Relaxed structures from a DFT study of an O vacancy near the interface of amorphous La2O3 on amorphous SiO2

They can include metastable forms and reference structures, such as a clean host or a free molecule. Learned potentials proposed many of the starting structures, and made any amorphous part.

A periodic cell (La36O123Si35, charge +2), relaxed in HSE06:
194
Lattice="11 0 0 0 11 0 0 0 26.0342" pbc="T T T"
La 4.88 10.452 0.03
Si 1.44 3.848 0.084
O 4.657 5.796 0.101
O 0.973 8.113 0.341
O 5.789 8.138 0.291
La 1.379 0.827 0.485
La 8.761 2.995 0.675
La 10.439 6.286 0.731
O 7.449 10.886 0.651
O 10.023 0.447 0.828
O 2.782 3.301 0.876
O 0.135 3.39 0.923
O 3.026 10.406 1.115
La 2.834 6.983 1.405
O 6.102 3.275 1.541
O 8.791 5.047 2.105
O 5.383 10.645 2.422
O 0.874 6.109 2.539
La 7.199 9.063 2.473
O 8.693 2.12 2.765
La 6.521 5.307 2.808
O 9.44 8.659 2.839
O 1.432 0.988 2.992
O 4.138 5.664 2.986
La 6.463 1.612 3.241
La 10.055 0.055 3.293
La 2.889 3.716 3.346
O 2.749 8.266 3.376
La 3.166 10.56 3.48
O 6.384 7.503 4.019
La 9.815 3.917 4.064
La 0.185 7.604 4.146
O 4.348 2.217 4.317
O 7.75 10.633 4.414
O 6.972 3.847 4.519
O 1.13 3.648 4.81
O 0.389 9.879 4.856
O 10.154 1.717 5.035
La 4.003 7.145 4.965
O 10.044 5.727 5.58
La 1.291 1.494 5.75
O 3.627 4.938 5.675
O 1.764 7.33 6.022
O 2.993 10.681 6.028
La 7.324 8.662 6.053
La 5.337 3.628 6.2
La 8.647 0.998 6.541
La 1.412 5.117 6.744
O 5.207 8.22 6.843
La 1.277 9.385 7.015
O 7.205 10.454 7.494
O 10.463 0.029 7.603
O 8.634 3.082 7.551
O 1.423 2.758 7.714
La 8.784 5.613 7.7
O 8.698 7.936 7.758
La 4.739 10.437 7.819
O 5.061 2.048 8.038
O 6.264 4.976 8.018
O 10.885 5.27 8.573
O 2.691 9.758 8.705
O 2.896 5.374 8.821
La 4.814 6.775 9.089
La 10.524 2.914 9.238
La 9.277 9.726 9.212
La 3.147 2.93 9.313
La 6.997 2.951 9.255
O 5.138 9.129 9.818
O 8.891 1.346 9.985
O 8.571 4.491 10.093
La 1.19 6.074 10.443
O 10.98 8.555 10.472
O 1.18 3.673 10.679
O 2.661 1.206 10.817
La 2.834 9.798 10.932
O 6.123 6.569 11.092
O 3.186 7.234 11.121
O 4.177 3.763 11.444
O 8.437 9.809 11.4
O 6.506 2.335 11.528
La 6.346 8.832 11.731
La 8.026 5.339 12.108
La 8.534 1.145 12.195
Si 5.375 3.13 12.357
O 4.809 10.5 12.449
La 2.024 2.566 12.532
O 10.688 6.247 12.612
La 10.244 8.727 12.661
La 4.251 6.053 12.8
O 0.056 1.464 12.99
O 6 4.406 13.115
O 1.522 9.672 13.052
O 8.841 3.364 13.195
O 1.953 5.024 13.162
O 4.586 2.063 13.344
O 8.173 7.566 13.343
Si 4.71 0.464 13.718
Si 0.585 5.603 13.808
O 5.685 7.645 13.872
O 9.507 10.701 13.931
O 3.281 0.214 14.448
Si 10.603 0.781 14.404
Si 2.023 10.174 14.495
O 6.051 0.327 14.641
O 10.755 4.472 14.631
Si 7.129 7.715 14.593
Si 9.452 3.484 14.68
O 0.968 6.805 14.886
O 0.836 0.053 15.197
O 9.929 2.029 15.243
O 2.514 8.871 15.334
O 7.338 9.144 15.338
O 3.527 6.326 15.409
O 8.283 4.098 15.637
O 7.437 6.58 15.706
Si 2.234 7.34 15.737
Si 6.696 10.505 15.899
O 5.661 4.76 16.164
Si 7.259 5.122 16.359
Si 4.246 5.396 16.598
O 7.821 0.376 16.669
O 5.481 10.195 16.915
O 3.139 4.274 16.96
O 2.097 7.317 17.348
O 0.991 2.865 17.738
O 4.484 6.394 17.845
O 7.63 5.126 17.945
Si 8.309 1.12 18.017
O 9.916 1.311 18.106
O 7.591 2.561 18.172
Si 2.402 3.505 18.181
Si 3.339 7.409 18.405
O 3.924 8.886 18.536
Si 5.204 9.847 18.46
O 3.426 2.346 18.632
Si 10.775 2.521 18.758
O 9.78 3.796 18.923
Si 8.162 3.909 18.873
O 6.533 9.125 19.086
O 4.854 0.203 19.272
O 7.888 0.305 19.335
O 1.994 4.507 19.396
Si 3.786 1.282 19.788
O 2.871 6.913 19.843
Si 7.623 9.889 20.017
O 0.393 2.147 20.22
O 2.455 0.515 20.289
O 9.062 9.183 20.282
O 7.623 4.038 20.394
Si 2.519 5.508 20.542
O 4.415 2.149 21.012
Si 1.125 0.988 21.09
O 3.843 4.802 21.131
O 0.368 8.204 21.237
O 0.065 10.79 21.192
Si 10.285 9.397 21.344
O 6.847 10.135 21.41
O 1.502 5.916 21.748
Si 4.411 3.506 21.876
Si 7.46 3.83 21.974
Si 1.376 7.464 22.264
O 2.91 8.053 22.277
O 5.89 3.845 22.387
O 1.659 1.513 22.538
O 8.041 2.399 22.511
O 8.128 5.062 22.769
O 9.6 9.401 22.801
Si 6.342 10.065 22.901
O 4.793 9.662 23.149
O 3.544 3.276 23.238
Si 3.911 8.335 23.488
O 6.433 0.521 23.605
O 7.207 8.993 23.742
Si 2.494 2.124 23.782
O 0.872 7.744 23.777
Si 7.574 1.659 23.881
O 4.942 7.165 23.886
Si 8.788 8.709 23.977
O 9.052 7.133 24.101
Si 8.336 5.678 24.24
O 8.822 0.909 24.622
O 1.408 2.898 24.74
O 3.402 1.264 24.813
O 0.997 10.301 24.819
O 6.973 2.701 24.93
O 3.081 8.649 24.864
O 6.929 5.951 25.034
Si 1.378 8.784 24.972
O 9.267 4.826 25.202
Si 5.603 6.849 25.356
O 9.174 9.341 25.413
La 4.899 3.542 25.658
O 1.506 5.417 25.885
Si 8.866 10.865 25.914

A periodic cell (La36O123Si35, charge +1, net moment 1 μB), relaxed in HSE06:
194
Lattice="11 0 0 0 11 0 0 0 26.0342" pbc="T T T"
O 4.586 5.802 0.025
Si 1.374 3.894 0.092
La 4.904 10.465 0.056
O 5.731 8.136 0.283
O 0.991 8.195 0.336
La 1.357 0.878 0.485
O 7.435 10.834 0.622
La 8.755 3.035 0.726
O 10.007 0.418 0.835
O 0.131 3.263 0.912
O 2.744 3.375 0.869
La 10.328 6.503 0.867
O 3.046 10.505 1.116
La 2.804 6.998 1.407
O 6.095 3.298 1.554
O 8.791 5.003 2.176
O 5.407 10.631 2.438
La 7.222 9.018 2.483
O 0.873 6.169 2.573
O 9.468 8.338 2.576
O 8.64 2.076 2.8
La 6.49 5.324 2.81
O 1.353 0.935 3.019
O 4.112 5.683 2.965
La 10.066 0.034 3.28
La 6.418 1.588 3.299
La 2.801 3.773 3.353
O 2.83 8.305 3.37
La 3.189 10.593 3.482
O 6.379 7.496 4.041
O 4.234 2.236 4.204
La 9.667 3.886 4.161
La 0.092 7.532 4.22
O 7.874 10.386 4.365
O 6.975 3.975 4.54
O 1.032 3.656 4.84
O 0.256 9.776 4.878
O 10.113 1.653 5.027
La 3.985 7.123 4.961
O 3.588 4.884 5.641
O 9.984 5.748 5.621
La 1.244 1.506 5.754
O 1.757 7.316 6.04
O 2.922 10.703 6.008
La 7.302 8.607 6.078
La 5.333 3.534 6.168
La 8.554 0.961 6.497
La 1.403 5.105 6.759
O 5.172 8.193 6.869
La 1.253 9.389 7.017
O 8.659 3.052 7.549
O 10.457 0.019 7.642
O 7.259 10.382 7.587
O 1.417 2.756 7.724
La 8.753 5.59 7.734
O 8.684 7.896 7.789
La 4.737 10.47 7.781
O 6.24 4.933 8.028
O 4.994 2.028 8.127
O 10.87 5.248 8.587
O 2.691 9.816 8.691
O 2.875 5.389 8.827
La 4.797 6.772 9.064
La 6.979 2.921 9.234
La 10.51 2.877 9.223
La 9.233 9.736 9.184
La 3.128 2.938 9.331
O 5.115 9.138 9.816
O 8.866 1.349 10.012
O 8.54 4.482 10.097
La 1.152 6.083 10.437
O 10.976 8.512 10.482
O 1.143 3.678 10.7
O 2.637 1.216 10.851
La 2.835 9.809 10.91
O 6.106 6.572 11.088
O 3.167 7.248 11.12
O 8.425 9.815 11.408
O 6.485 2.366 11.529
O 4.146 3.786 11.469
La 6.332 8.837 11.709
La 8.001 5.337 12.094
La 8.505 1.148 12.202
Si 5.354 3.151 12.365
O 4.812 10.517 12.445
La 1.992 2.581 12.538
O 10.67 6.252 12.626
La 10.232 8.732 12.642
La 4.229 6.072 12.783
O 0.018 1.474 12.99
O 1.51 9.69 13.044
O 5.979 4.424 13.129
O 8.814 3.374 13.213
O 1.942 5.037 13.184
O 8.161 7.572 13.343
O 4.575 2.077 13.354
Si 4.702 0.477 13.713
Si 0.57 5.613 13.818
O 5.67 7.664 13.872
O 9.488 10.704 13.949
O 3.278 0.219 14.449
Si 10.581 0.79 14.406
Si 2.01 10.191 14.484
O 6.044 0.343 14.641
O 10.742 4.479 14.644
Si 7.116 7.731 14.587
Si 9.437 3.495 14.69
O 0.949 6.814 14.902
O 0.829 0.077 15.19
O 9.915 2.04 15.254
O 2.495 8.888 15.331
O 7.326 9.156 15.345
O 3.518 6.351 15.41
O 8.277 4.114 15.659
O 7.425 6.6 15.71
Si 2.22 7.358 15.735
Si 6.694 10.524 15.895
O 5.654 4.779 16.178
Si 7.252 5.145 16.368
Si 4.241 5.428 16.598
O 7.817 0.408 16.657
O 5.486 10.225 16.924
O 3.131 4.311 16.97
O 2.089 7.345 17.349
O 0.991 2.893 17.739
O 4.483 6.434 17.84
Si 8.305 1.153 18.004
O 7.621 5.157 17.958
O 9.911 1.342 18.1
O 7.588 2.594 18.174
Si 2.399 3.538 18.188
Si 3.334 7.442 18.401
O 3.915 8.921 18.534
Si 5.199 9.879 18.467
O 3.425 2.379 18.632
Si 10.772 2.551 18.754
O 9.781 3.829 18.91
Si 8.162 3.94 18.881
O 6.52 9.154 19.107
O 4.848 0.235 19.276
O 7.877 0.336 19.315
O 1.987 4.535 19.406
Si 3.785 1.321 19.793
O 2.866 6.944 19.836
Si 7.622 9.929 20.016
O 0.382 2.177 20.216
O 2.453 0.557 20.293
O 9.064 9.222 20.257
O 7.651 4.061 20.41
Si 2.521 5.543 20.545
O 4.421 2.191 21.007
Si 1.122 1.028 21.095
O 3.857 4.843 21.113
O 0.354 8.23 21.222
O 0.07 10.82 21.186
Si 10.281 9.43 21.33
O 6.872 10.202 21.415
O 1.506 5.954 21.75
Si 4.418 3.55 21.872
Si 7.474 3.837 21.992
Si 1.367 7.507 22.259
O 2.895 8.106 22.251
O 5.9 3.881 22.375
O 1.651 1.568 22.534
O 8.032 2.392 22.51
O 8.162 5.031 22.817
O 9.579 9.439 22.775
Si 6.335 10.116 22.897
O 4.785 9.708 23.09
O 3.536 3.333 23.219
Si 3.901 8.393 23.459
O 6.408 0.561 23.621
O 7.194 9.041 23.739
Si 2.479 2.196 23.782
O 4.925 7.215 23.847
O 0.867 7.802 23.766
Si 7.572 1.679 23.901
Si 8.774 8.731 23.949
O 9.024 7.157 24.029
Si 8.33 5.706 24.272
O 8.813 0.904 24.62
O 1.393 2.988 24.711
O 3.387 1.34 24.812
O 3.08 8.72 24.833
O 0.993 10.364 24.79
O 6.989 2.736 24.942
O 6.899 5.995 25.015
Si 1.377 8.85 24.959
O 9.241 4.928 25.307
Si 5.554 6.864 25.325
O 9.193 9.335 25.384
La 4.874 3.532 25.703
Si 8.859 10.852 25.906
O 1.362 5.468 25.957

A periodic cell (La36O123Si35), relaxed in HSE06:
194
Lattice="11 0 0 0 11 0 0 0 26.0342" pbc="T T T"
Si 1.39 3.885 0.099
La 4.913 10.466 0.062
O 5.717 8.127 0.253
O 1.022 8.193 0.328
La 1.382 0.876 0.527
O 7.462 10.798 0.594
La 8.744 3.037 0.742
O 10.032 0.393 0.827
O 0.141 3.268 0.918
O 2.751 3.335 0.872
La 10.359 6.49 0.884
O 3.061 10.516 1.142
La 2.844 7.03 1.44
O 6.174 3.326 1.537
O 8.807 4.972 2.212
La 7.229 8.956 2.447
O 5.445 10.622 2.38
O 9.454 8.2 2.473
O 0.919 6.208 2.606
O 8.659 2.044 2.789
La 6.51 5.279 2.88
O 4.131 5.651 2.965
O 1.373 0.944 3.076
La 10.081 0.014 3.28
La 6.448 1.498 3.307
La 2.758 3.768 3.363
O 3.015 8.347 3.356
La 3.274 10.632 3.537
O 4.255 2.259 4.117
O 6.413 7.46 4.071
La 9.634 3.824 4.191
La 10.959 7.468 4.248
O 7.951 10.305 4.238
O 7.015 3.899 4.599
O 0.984 3.633 4.857
O 0.197 9.682 4.861
O 10.06 1.606 5.044
La 3.987 7.095 4.976
O 3.55 4.82 5.634
O 9.963 5.699 5.648
La 1.184 1.488 5.795
O 1.729 7.284 5.986
La 7.196 8.71 6.048
O 2.817 10.749 6.044
La 5.296 3.456 6.137
La 8.496 0.97 6.534
La 1.365 5.098 6.752
O 5.138 8.102 6.932
La 1.221 9.344 7
O 8.627 3.045 7.559
O 10.438 10.978 7.623
La 8.694 5.616 7.706
O 8.633 7.907 7.732
O 1.379 2.774 7.753
O 7.294 10.417 7.759
La 4.717 10.515 7.76
O 4.949 1.999 8.139
O 6.195 4.883 8.052
O 10.823 5.284 8.583
O 2.681 9.697 8.678
O 2.838 5.419 8.821
La 4.776 6.793 9.038
La 6.941 2.925 9.235
La 10.472 2.931 9.247
La 9.19 9.728 9.156
La 3.105 2.98 9.322
O 5.106 9.137 9.844
O 8.878 1.371 10.037
O 8.516 4.485 10.103
La 1.12 6.134 10.417
O 10.966 8.443 10.501
O 1.131 3.706 10.712
O 2.626 1.226 10.824
La 2.85 9.807 10.883
O 6.102 6.57 11.104
O 3.148 7.26 11.143
O 8.429 9.814 11.42
O 6.479 2.366 11.543
O 4.144 3.787 11.476
La 6.33 8.839 11.701
La 7.985 5.336 12.091
La 8.5 1.142 12.199
Si 5.348 3.152 12.376
La 1.986 2.582 12.519
O 4.814 10.523 12.451
O 10.683 6.247 12.642
La 10.231 8.726 12.638
La 4.223 6.076 12.768
O 0.016 1.476 12.998
O 1.515 9.695 13.043
O 5.972 4.421 13.145
O 8.815 3.375 13.22
O 1.953 5.018 13.229
O 4.566 2.079 13.365
O 8.165 7.563 13.356
Si 4.701 0.479 13.718
Si 0.576 5.604 13.834
O 5.667 7.663 13.883
O 9.488 10.702 13.963
Si 10.58 0.79 14.41
O 3.285 0.212 14.467
Si 2.011 10.192 14.483
O 6.045 0.348 14.646
Si 7.114 7.728 14.589
Si 9.437 3.493 14.694
O 10.737 4.482 14.665
O 0.949 6.807 14.922
O 0.832 0.079 15.195
O 9.917 2.04 15.264
O 2.488 8.889 15.339
O 3.524 6.357 15.418
O 7.326 9.153 15.353
O 8.275 4.11 15.667
O 7.419 6.602 15.722
Si 2.223 7.359 15.741
Si 6.7 10.526 15.891
O 5.656 4.772 16.188
Si 7.254 5.144 16.371
O 7.83 0.41 16.647
Si 4.247 5.431 16.598
O 5.499 10.235 16.932
O 3.135 4.317 16.977
O 2.098 7.345 17.358
O 1.004 2.887 17.747
O 4.495 6.435 17.842
Si 8.314 1.154 17.993
O 7.626 5.158 17.962
O 9.921 1.338 18.106
O 7.601 2.595 18.165
Si 2.409 3.54 18.194
Si 3.345 7.441 18.403
O 3.924 8.921 18.534
Si 5.208 9.88 18.471
O 3.441 2.384 18.636
Si 10.78 2.549 18.758
O 9.791 3.83 18.905
Si 8.171 3.938 18.879
O 6.526 9.149 19.11
O 4.854 0.233 19.282
O 7.874 0.336 19.299
O 1.992 4.534 19.412
Si 3.794 1.322 19.797
O 2.884 6.938 19.839
Si 7.636 9.929 20.006
O 0.385 2.179 20.224
O 9.085 9.227 20.224
O 2.456 0.562 20.285
O 7.662 4.05 20.408
Si 2.53 5.542 20.552
O 4.43 2.187 21.012
Si 1.131 1.03 21.1
O 3.861 4.836 21.119
O 0.362 8.226 21.203
O 0.082 10.818 21.177
Si 10.291 9.428 21.312
O 6.909 10.206 21.411
O 1.512 5.959 21.751
Si 4.426 3.544 21.883
Si 7.486 3.823 21.991
O 2.896 8.118 22.23
Si 1.373 7.515 22.254
O 5.911 3.881 22.366
O 1.663 1.566 22.535
O 8.038 2.374 22.499
O 9.576 9.431 22.745
O 8.185 5.011 22.813
Si 6.353 10.108 22.888
O 4.8 9.704 23.042
O 3.546 3.325 23.225
Si 3.908 8.403 23.436
O 6.423 0.549 23.615
O 7.204 9.027 23.726
Si 2.49 2.188 23.794
O 4.919 7.214 23.816
O 0.873 7.822 23.756
Si 7.587 1.667 23.899
Si 8.787 8.719 23.93
O 9.033 7.145 23.994
Si 8.334 5.702 24.266
O 8.834 0.896 24.609
O 1.4 2.983 24.712
O 3.398 1.326 24.811
O 3.093 8.744 24.807
O 1.008 10.379 24.797
O 6.998 2.729 24.927
O 6.892 5.997 24.977
Si 1.393 8.864 24.958
O 9.234 4.934 25.315
Si 5.543 6.855 25.298
O 9.228 9.326 25.352
La 4.895 3.526 25.752
Si 8.888 10.836 25.892
O 1.399 5.458 25.972
O 4.571 5.797 26.024

A periodic cell (La36O123Si35), relaxed in HSE06:
194
Lattice="11 0 0 0 11 0 0 0 26.0342" pbc="T T T"
O 4.584 5.802 0.007
La 4.925 10.487 0.046
Si 1.39 3.89 0.103
O 5.715 8.139 0.27
O 1.012 8.213 0.316
La 1.388 0.877 0.528
O 7.469 10.79 0.573
La 8.762 3.042 0.745
O 10.033 0.408 0.824
O 0.148 3.253 0.917
O 2.755 3.347 0.875
La 10.348 6.525 0.883
O 3.069 10.511 1.128
La 2.833 7.059 1.431
O 6.138 3.32 1.551
O 8.821 4.988 2.203
O 5.452 10.701 2.346
O 9.427 8.266 2.495
La 7.204 9.026 2.487
O 0.9 6.256 2.59
O 8.651 2.065 2.799
La 6.509 5.338 2.833
O 4.125 5.688 2.964
O 1.371 0.92 3.077
La 10.079 0.021 3.277
La 6.439 1.574 3.344
O 2.996 8.367 3.342
La 2.792 3.806 3.367
La 3.302 10.631 3.52
O 6.41 7.471 4.061
O 4.222 2.245 4.185
La 9.623 3.849 4.202
La 10.939 7.48 4.26
O 7.922 10.387 4.296
O 6.979 3.981 4.554
O 0.994 3.688 4.821
O 0.128 9.687 4.894
O 10.106 1.631 5.032
La 3.974 7.133 4.98
O 3.555 4.857 5.632
La 1.245 1.526 5.729
O 9.941 5.716 5.659
O 1.707 7.306 5.986
O 2.801 10.74 6.045
La 7.178 8.651 6.071
La 5.316 3.517 6.165
La 8.539 0.921 6.492
La 1.368 5.113 6.754
O 5.149 8.005 6.981
La 1.188 9.368 7.015
O 8.65 3.016 7.544
O 1.394 2.77 7.72
La 8.692 5.593 7.74
O 7.26 10.413 7.697
La 4.7 10.479 7.722
O 10.423 10.978 7.673
O 8.592 7.884 7.798
O 4.942 1.99 8.111
O 6.208 4.85 8.059
O 10.829 5.258 8.587
O 2.688 9.666 8.67
O 2.835 5.396 8.819
La 4.776 6.772 9.052
La 6.959 2.857 9.216
La 10.485 2.882 9.214
La 9.158 9.716 9.178
La 3.111 2.959 9.306
O 5.109 9.132 9.85
O 8.868 1.346 10.04
O 8.511 4.448 10.094
La 1.118 6.102 10.419
O 10.935 8.437 10.497
O 1.124 3.68 10.699
O 2.624 1.207 10.81
La 2.862 9.796 10.876
O 6.105 6.558 11.115
O 3.145 7.241 11.147
O 8.416 9.81 11.437
O 6.474 2.349 11.532
O 4.138 3.774 11.467
La 6.324 8.826 11.713
La 7.982 5.317 12.076
La 8.499 1.137 12.209
Si 5.345 3.139 12.363
La 1.984 2.566 12.505
O 4.809 10.51 12.457
O 10.682 6.234 12.639
La 10.23 8.715 12.638
La 4.222 6.06 12.773
O 0.012 1.47 13.002
O 1.516 9.695 13.037
O 5.971 4.405 13.136
O 8.808 3.367 13.227
O 1.949 5.001 13.224
O 4.563 2.068 13.357
O 8.165 7.55 13.359
Si 4.7 0.472 13.719
Si 0.575 5.591 13.831
O 5.667 7.649 13.892
O 9.488 10.693 13.968
Si 10.58 0.782 14.413
O 3.286 0.206 14.471
Si 2.012 10.186 14.479
O 6.048 0.346 14.644
Si 7.116 7.718 14.592
Si 9.434 3.486 14.699
O 10.734 4.473 14.668
O 0.95 6.797 14.917
O 0.833 0.071 15.195
O 9.914 2.032 15.267
O 2.489 8.88 15.329
O 3.523 6.348 15.416
O 7.325 9.148 15.35
O 8.276 4.102 15.676
O 7.425 6.598 15.73
Si 2.223 7.351 15.736
Si 6.697 10.52 15.891
O 5.658 4.769 16.189
Si 7.256 5.139 16.376
Si 4.248 5.428 16.599
O 7.82 0.401 16.662
O 5.487 10.227 16.922
O 3.137 4.316 16.982
O 2.099 7.346 17.353
O 1 2.891 17.745
O 4.496 6.436 17.839
Si 8.312 1.151 18.002
O 7.624 5.154 17.968
O 9.919 1.338 18.104
O 7.596 2.591 18.176
Si 2.408 3.535 18.195
Si 3.345 7.441 18.4
O 3.926 8.919 18.541
Si 5.209 9.878 18.464
O 3.436 2.373 18.63
Si 10.779 2.547 18.758
O 9.789 3.826 18.913
Si 8.169 3.936 18.886
O 6.537 9.153 19.09
O 4.861 0.232 19.278
O 7.884 0.339 19.317
O 1.996 4.524 19.419
Si 3.799 1.319 19.795
O 2.878 6.936 19.833
Si 7.643 9.92 20.002
O 0.391 2.174 20.22
O 9.092 9.219 20.214
O 2.466 0.558 20.293
O 7.66 4.057 20.415
Si 2.536 5.54 20.551
O 4.436 2.192 21.003
Si 1.135 1.027 21.1
O 3.875 4.843 21.114
O 0.374 8.224 21.195
O 0.088 10.814 21.172
Si 10.298 9.422 21.302
O 6.905 10.171 21.407
O 1.522 5.957 21.754
Si 4.429 3.547 21.878
Si 7.486 3.831 21.998
Si 1.384 7.516 22.249
O 2.911 8.112 22.231
O 5.912 3.875 22.376
O 1.661 1.567 22.536
O 8.051 2.389 22.507
O 9.579 9.426 22.733
O 8.173 5.025 22.82
Si 6.362 10.106 22.889
O 4.809 9.704 23.056
O 3.539 3.331 23.213
Si 3.917 8.4 23.442
O 6.433 0.557 23.596
O 0.877 7.834 23.746
O 7.217 9.038 23.741
Si 2.489 2.194 23.792
O 4.931 7.216 23.831
Si 7.595 1.67 23.9
Si 8.8 8.723 23.93
O 9.042 7.149 23.997
Si 8.34 5.709 24.275
O 8.844 0.895 24.599
O 1.405 2.992 24.713
O 3.406 1.34 24.809
O 3.094 8.742 24.806
O 1.019 10.395 24.782
O 7.003 2.72 24.939
Si 1.394 8.878 24.946
O 6.907 6.012 25.004
O 9.244 4.937 25.316
Si 5.552 6.866 25.316
O 9.259 9.331 25.345
La 4.892 3.53 25.744
Si 8.899 10.837 25.884
O 1.386 5.464 25.982
